Simulation summary

Calculations on an O atom (bonded to 2 In and 2 Ga; 3.38 Å from the defect) at an O vacancy holding one H (charge -1; as H on metal; the missing O was bonded to 4 In; nearest metals In at 2.0 Å, In at 2.2 Å, In at 2.4 Å, In at 2.6 Å and Ga at 3.4 Å) in amorphous InGaO_x (In/Ga = 2/1) with r²SCAN (remark: such values missed their lab check; a learned potential made the glass; it may ionize in a larger cell; metals trap two of the electrons, and in HSE06 such forms are almost never as stable as charge +1; includes a lasting rearrangement of the glass; the sign means little, as η is near 1) yield a ¹⁷O QCC (C_Q) of -3.02 MHz and an EFG asymmetry parameter η of 0.93.
With HSE06 on r2SCAN geometries, we obtain for an O atom (of a hydroxyl; neighbours Zn at 2.04 Å (which has 4 O), Zn at 2.05 Å (4 O), Zn at 2.12 Å (4 O); H at 0.979 Å; 0.98 Å from the defect) at interstitial H (charge +1; as a hydroxyl; nearest metals Zn at 2.3 Å, Zn at 2.4 Å, Ga at 2.5 Å, Zn at 2.5 Å and Zn at 2.5 Å) in amorphous Ga-Zn oxide (Ga:Zn = 1:2) (remark: such values missed their lab check; a learned potential made the glass) a ¹⁷O QCC (C_Q) of -5.24 MHz and an EFG asymmetry parameter η of 0.59.
With LAK on r2SCAN geometries, we obtain for an O atom (bonded to 1 In, 2 Ga and 1 Zn; 2.99 Å from the defect) at an O vacancy holding one H (charge -1; as H on metal; the missing O was bonded to 1 In, 1 Ga and 1 Zn; nearest metals Ga at 1.7 Å, Zn at 1.7 Å, In at 2.4 Å, Ga at 2.6 Å and In at 2.9 Å) in amorphous InGaZnO4 (remark: such values missed their lab check; a learned potential made the glass; it may ionize in a larger cell; metals trap two of the electrons, and in HSE06 such forms are almost never as stable as charge +1) a ¹⁷O QCC (C_Q) of 2.40 MHz.
With HSE06 on r2SCAN geometries, we obtain for an O atom (bonded to 2 Ga; 1.76 Å from the defect) at interstitial H (charge +1; as a hydroxyl; nearest metals Ga at 2.5 Å, Ga at 2.6 Å, In at 2.7 Å, Ga at 3.2 Å and Ga at 3.4 Å) in amorphous InGaO_x (In/Ga = 1/5) (remark: such values missed their lab check; a learned potential made the glass; includes a lasting rearrangement of the glass) a ¹⁷O QCC (C_Q) of 4.90 MHz.
With HSE06 on r2SCAN geometries, we obtain for an O atom (bonded to 2 In and 2 Zn; 3.63 Å from the defect) at an O vacancy holding one H (charge +1; as H on metal; the missing O was bonded to 1 In and 2 Zn; nearest metals Zn at 1.8 Å, In at 2.1 Å, Zn at 2.4 Å, Zn at 3.4 Å and Zn at 3.5 Å) in amorphous InZnO_x (In/Zn = 1/1) (remark: such values missed their lab check; a learned potential made the glass; the structure isn't a minimum in HSE06) a ¹⁷O QCC (C_Q) of -1.89 MHz.
Calculations on an O atom (bonded to 2 Ga and 1 Zn; 1.60 Å from the defect) at an O vacancy (charge 0; the missing O was bonded to 3 Ga; nearest metals Ga at 1.4 Å, Ga at 2.2 Å, Ga at 2.8 Å, Zn at 3.3 Å and Ga at 3.3 Å) in amorphous GaZnO_x (Ga/Zn = 2/1) with LAK on r2SCAN geometries (remark: such values missed their lab check; a learned potential made the glass) yield a ¹⁷O QCC (C_Q) of 4.81 MHz.
Calculations on an O atom (bonded to 3 In at 2.01 to 2.19 Å) in a-In–Ga–Zn–O with cation ratio In:Ga:Zn = 3:1:1 (sample 8, generated by quenching, no defect introduced) with LAK on r2SCAN geometries (remark: such values missed their lab check; a learned potential made the glass) yield a ¹⁷O QCC (C_Q) of 5.74 MHz.
With HSE06 on r2SCAN geometries, we obtain for an O atom (bonded to 3 In and 1 Ga; 3.16 Å from the defect) at an O vacancy with one H 3.2 Å away (charge -1; as H on metal; the missing O was bonded to 4 In; the metals nearest to the vacant site are In at 1.8 Å, In at 1.8 Å, In at 2.4 Å, In at 3.8 Å and In at 3.8 Å) in amorphous In-Ga oxide (In:Ga = 3:1) (remark: such values missed their lab check; a learned potential made the glass; metals trap two of the electrons, and in HSE06 such forms are almost never as stable as charge +1) a ¹⁷O QCC (C_Q) of 2.39 MHz.
Calculations on an O atom (bonded to 3 Ga at 1.87 to 2.19 Å) in amorphous GaZnO_x (Ga/Zn = 5/1) (sample 8, generated by quenching, no defect introduced) with r2SCAN with semicore states (remark: such values missed their lab check; a learned potential made the glass) yield a ¹⁷O QCC (C_Q) of 4.32 MHz.
Calculations on an O atom (bonded to 2 In and 1 Ga; 2.42 Å from the defect) at interstitial H (charge -1; as a hydroxyl; nearest metals Ga at 2.4 Å, Ga at 2.6 Å, In at 2.7 Å, Ga at 2.9 Å and In at 2.9 Å) in amorphous InGaO_x (In/Ga = 1/2) with HSE06 on r2SCAN geometries (remark: such values missed their lab check; a learned potential made the glass; metals trap two of the electrons, and in HSE06 such forms are almost never as stable as charge +1; includes a lasting rearrangement of the glass) yield a ¹⁷O QCC (C_Q) of 4.11 MHz.
Calculations on an O atom (bonded to 1 In, 1 Ga and 2 Zn; 2.78 Å from the defect) at interstitial H (charge -1; as H on metal; nearest metals Zn at 1.6 Å, In at 1.9 Å, Ga at 2.8 Å, In at 2.9 Å and Ga at 3.0 Å) in a-In–Ga–Zn–O with cation ratio In:Ga:Zn = 4:1:1 with LAK on r2SCAN geometries (remark: such values missed their lab check; a learned potential made the glass; usually not the lowest form at this charge; includes a lasting rearrangement of the glass) yield a ¹⁷O QCC (C_Q) of 2.42 MHz.
Calculations on an O atom (bonded to 2 In and 1 Zn; to 3 In and 1 Zn without the defect; 3.57 Å from the defect) at an O vacancy (charge 0; the missing O was bonded to 2 In and 1 Zn; nearest metals Zn at 1.3 Å, In at 2.1 Å, In at 2.2 Å, Ga at 2.9 Å and Ga at 3.0 Å) in amorphous In-Ga-Zn oxide (In:Ga:Zn = 2:1:3) with r²SCAN (remark: such values missed their lab check; a learned potential made the glass) yield a ¹⁷O QCC (C_Q) of 4.46 MHz and an EFG asymmetry parameter η of 0.18.
With r²SCAN, we obtain for an O atom (bonded to 4 In; 3.31 Å from the defect) at an O vacancy holding one H (charge +1; as H on metal; the missing O was bonded to 2 Ga and 1 Zn; nearest metals Ga at 1.8 Å, Zn at 1.9 Å, Ga at 2.8 Å, Ga at 3.2 Å and In at 3.5 Å) in a-In–Ga–Zn–O with cation ratio In:Ga:Zn = 10:1:1 (remark: such values missed their lab check; a learned potential made the glass) a ¹⁷O QCC (C_Q) of 1.94 MHz and an EFG asymmetry parameter η of 0.64.
With HSE06 on r2SCAN geometries, we obtain for an O atom (bonded to 1 In and 2 Ga; 3.51 Å from the defect) at interstitial H (charge +1; as a hydroxyl; nearest metals In at 2.5 Å, Ga at 2.5 Å, Ga at 2.7 Å, Ga at 3.1 Å and Ga at 3.1 Å) in amorphous InGaO_x (In/Ga = 1/1) (remark: such values missed their lab check; a learned potential made the glass; includes a lasting rearrangement of the glass; the sign means little, as η is near 1) a ¹⁷O QCC (C_Q) of 3.89 MHz.
Calculations on an O atom (bonded to 1 Ga and 2 Zn; 3.95 Å from the defect) at interstitial H (charge +1; as a hydroxyl; nearest metals Zn at 2.4 Å, Zn at 2.4 Å, Zn at 2.5 Å, Zn at 2.6 Å and Zn at 2.8 Å) in amorphous GaZnO_x (Ga/Zn = 1/5) with LAK on r2SCAN geometries (remark: such values missed their lab check; a learned potential made the glass; includes a lasting rearrangement of the glass) yield a ¹⁷O QCC (C_Q) of 4.17 MHz.
With r²SCAN, we obtain for an O atom (bonded to 1 Ga and 3 Zn; 3.33 Å from the defect) at an O vacancy holding one H (charge +1; as H on metal; the missing O was bonded to 2 Ga and 2 Zn; nearest metals Zn at 1.8 Å, Ga at 1.9 Å, Ga at 2.4 Å, Zn at 2.4 Å and Ga at 3.5 Å) in a-In–Ga–Zn–O with cation ratio In:Ga:Zn = 1:3:6 (remark: such values missed their lab check; a learned potential made the glass) a ¹⁷O QCC (C_Q) of -2.54 MHz and an EFG asymmetry parameter η of 0.75.